First-principles data

HSE06 gives Li₂OsBr₆ (space group P3̄1m, #162) a calculated band gap of 1.39 eV.